First-principles data

| Compound | Symmetry | System | Functional | Remark | Result |
|---|---|---|---|---|---|
| trigonal CuGaSe2 | #156 | - | HSE06 | - | D(E) averaged from about 0.2 eV below to about 0.2 eV above EF 0.057 states/eV per atom |
| tetragonal La2RhAuC | #123 | - | HSE12+SOC | - | D(E) averaged from about 0.2 eV below to about 0.2 eV above EF 0.328 states/eV per atom |
| tetragonal MoNi4 | #87 | -1.5% biaxial strain parallel to (001) | HSE06 | - | D(E) averaged from about 0.2 eV below to about 0.2 eV above EF 0.648 states/eV per atom; strain energy 4.225 meV/atom; average in-plane stress (σxx + σyy)/2 (tensile > 0) -4.067 GPa |
| tetragonal Ca3GaN3 | #123 | - | GGA-PBEsol | - | D(E) averaged from about 0.2 eV below to about 0.2 eV above EF 0.228 states/eV per atom; GH 45.61 GPa; E_VRH 114.6 GPa; elastic constant C11 143.9 GPa; elastic constant C12 36.47 GPa; elastic constant C13 48.05 GPa |
| rhombohedral AgInTe2 | #166 | fixed AgBiTe2 cell | r²SCAN | doubtful | D(E) averaged from about 0.2 eV below to about 0.2 eV above EF 0.496 states/eV per atom |
| tetragonal Ta2NbSi2 | #127 | - | r²SCAN | - | D(E) averaged from about 0.2 eV below to about 0.2 eV above EF 0.563 states/eV per atom |
| MoAl | Cmcm | - | mBEEF | - | D(E) averaged from about 0.2 eV below to about 0.2 eV above EF 0.704 states/eV per atom; mean Fermi speed 3.626 10⁵ m/s |
| orthorhombic Mo2CSi | #25 | - | rMS-RPBEl | - | D(E) averaged from about 0.2 eV below to about 0.2 eV above EF 0.475 states/eV per atom; mean Fermi speed 4.071 10⁵ m/s |
| cubic Nb2TiMo | #216 | fixed Nb2WMo cell | MS-PBEl | - | D(E) averaged from about 0.2 eV below to about 0.2 eV above EF 1.461 states/eV per atom; mean Fermi speed 4.535 10⁵ m/s |
| orthorhombic AgZrZnSn | #47 | fixed MgZrZnSn cell | HSEsol | - | D(E) averaged from about 0.2 eV below to about 0.2 eV above EF 0.281 states/eV per atom; mean Fermi speed 7.672 10⁵ m/s |
| rhombohedral Sr2Au3Ge | #166 | -0.75% biaxial strain parallel to (0001) | SCAN | - | D(E) averaged from about 0.2 eV below to about 0.2 eV above EF 0.386 states/eV per atom |
| orthorhombic TiRu2AgAl2 | #65 | - | HSE06 | - | D(E) averaged from about 0.2 eV below to about 0.2 eV above EF 0.410 states/eV per atom |
| CaHfSb2 | R3m | on the lattice of CaTiSb2 | r²SCAN | - | D(E) averaged from about 0.2 eV below to about 0.2 eV above EF 0.231 states/eV per atom; mean Fermi speed 6.054 10⁵ m/s |
| YNi2Al | P63/mmc | on the lattice of ScNi2Al | HSE06 | - | D(E) averaged from about 0.2 eV below to about 0.2 eV above EF 0.425 states/eV per atom |
| orthorhombic AuBi | #63 | - | vdW-DF | - | D(E) averaged from about 0.2 eV below to about 0.2 eV above EF 0.558 states/eV per atom; mean Fermi speed 6.562 10⁵ m/s |
| orthorhombic RuB2 | - | - | HSE06 | - | D(E) averaged from about 0.2 eV below to about 0.2 eV above EF 0.119 states/eV per atom |